We ran DFT-PBEsol on ScTi2N3 (space group Immm) and found that its K0 is 269 GPa.

When ZnAgHf (101̄0) (space group P6̄2m) (film thickness 13.4 Å) is calculated with DFT-PBEsol, the average distance from each atom to its closest neighbor is 2.739 angstrom, the film thickness t from the outermost nuclear positions is 11.98 angstrom and the shortest interatomic contact is 2.635 angstrom.

When Ga₆Mn₅ (001) (space group Immm) (film thickness 11.8 Å) is calculated with DFT-r2SCAN, the E_vac − EF is 4.38 eV.

When AlMn (space group I4₁/amd) is calculated with DFT-PBEsol, the near-Fermi-level density of states (DOS, window half-width ≈ 0.2 eV) is 0.690 states/eV per atom, the average Fermi velocity is 3.266 10⁵ m/s, the spin polarization P close to the Fermi level is -7.67 % and the largest atomic spin magnetic moment is 2.602 Bohr magnetons. In experiments on AlMn (τ, P4/mmm), the ordered moment is 1.94 μB (for Mn).